{"compound": "HfAl2Mn3", "space_group": "P4/mmm", "system": "+1.8% shear strain between [100] and [001]", "method": "MACE-MPA-0 (machine-learned potential)", "remark": "without LO-TO splitting", "highest zone-center phonon frequency [cm⁻¹]": 256}
{"compound": "Pd5Mn", "space_group": "Cmmm", "method": "r2SCAN", "remark": "without LO-TO splitting", "highest zone-center phonon frequency [cm⁻¹]": 214}
{"compound": "Ca2N2F", "space_group": "C2/c", "system": "+1% biaxial strain in the (001) plane", "method": "PBEsol", "remark": "without LO-TO splitting", "highest zone-center phonon frequency [cm⁻¹]": 1261}
{"compound": "Zn2SiO4 phase II", "method": "r2SCAN", "remark": "without LO-TO splitting", "highest zone-center phonon frequency [cm⁻¹]": 926}